| Crystal | System | Theory | Remark | (+1/0) donor level above the valence band [eV] | Pressure coefficient of ε(+1/0) − EV [meV/GPa] | d(EC − ET)/dp, +1/0 level [meV/GPa] |
|---|---|---|---|---|---|---|
| α-BeO | substitutional Li impurity at the Be site complexed with a substitutional F impurity at the O site, ground-state configuration in each charge state | hybrid DFT (HSE06) | not checked against measurements | 0.21 | -9 | 59 |